| compound | symmetry | case | method | remark | result |
|---|---|---|---|---|---|
| monoclinic ZrO2 | P21/c | vacancy of Zr, charge -3, spin 1/2, about C1 symmetry, nucleus: Zr with 7 O at 1.92 to 2.32 Å, 2.12 Å from the atom with the most spin | r2SCAN on HSE06 geometries | this charge is never the stable one | quadrupole coupling eQVzz/h of ⁹¹Zr -31.6 MHz; net spin on the atom (in its Voronoi cell) -0.013 electrons |
| HfZrO4 | Pc | vacancy–hydrogen complex (V_O–H_i), polar orthorhombic phase, Hf and Zr in alternate (001) planes, charge -2, spin 1/2, on the O site with 1 Hf and 2 Zr at a mean 2.11 Å, about C1 symmetry, nucleus: Zr with 1 H at 2.10 Å and 6 O at 2.10 to 2.75 Å, 3.17 Å from the atom with the most spin | PBEsol on HSE06 geometries | not checked against measurements | quadrupole coupling eQVzz/h of ⁹¹Zr 27.0 MHz |